Simulation summary

According to DFT-PBE, KScTi2O6 in P4/mmm, #123 has a lowest zone-center optical phonon frequency (negative if imaginary) of -262.8 1/cm. According to SevenNet-0 (machine-learned potential), ZrSiC2 in P63mc has a lowest zone-center optical phonon frequency (negative if imaginary) of 68.07 1/cm. At the DFT-PBE level, ordered In0.5Ga0.5Te in I4/mcm, #140 (under biaxial strain of +3.6% in the (001) plane, other dimensions fixed) shows a lowest zone-center optical phonon frequency (negative if imaginary) of -31.68 1/cm. At the DFT-PBE level, GaN in P63/mmc, #194 (NiAs-type input structure) shows a lowest zone-center optical phonon frequency (negative if imaginary) of -42.92 1/cm and an average electronic part of the relative permittivity of 9.353. When GaN (P63mc) is measured, the electronic permittivity is 5.35. At the DFT (LDA) level, wurtzite LiF in P63mc shows a lowest zone-center optical phonon frequency (negative if imaginary) of 153.2 1/cm, an average electronic part of the relative permittivity of 1.937, an orientationally averaged refractive index in the long-wavelength limit of 1.392 and a birefringence (n_e − n_o) of 0.007. In the lab, LiF (Fm-3m) shows an electronic permittivity of 1.92 (square of refractive index) and a refractive index of 1.392 (single crystal, visible). At the MACE-MPA-0 (machine-learned potential) level, PdNi3Ge2Si2 in Pm, #6 shows a lowest zone-center optical phonon frequency (negative if imaginary) of 107.6 1/cm. At the RPBE level, CsAu3Se2 in P-3m1, #164 shows a lowest zone-center optical phonon frequency (negative if imaginary) of 20.12 1/cm. According to SevenNet-l3i5 (machine-learned potential), ThZnSe3 in Cmcm, #63 has a lowest zone-center optical phonon frequency (negative if imaginary) of -76.77 1/cm. According to DFT-PBE, TiVC2 in Pmmm has a lowest zone-center optical phonon frequency (negative if imaginary) of -218.3 1/cm. According to DFT-PBEsol, ordered GaP0.75As0.25 in Amm2, #38 has a lowest zone-center optical phonon frequency (negative if imaginary) of 65.73 1/cm. According to optB88-vdW, AlSe in C2/m, #12 has a lowest zone-center optical phonon frequency (negative if imaginary) of 112.2 1/cm. According to CHGNet 0.3.0 (machine-learned potential), La2FeScO6 in R-3, #148 (remark: not the ground state) has a lowest zone-center optical phonon frequency (negative if imaginary) of -57.79 1/cm.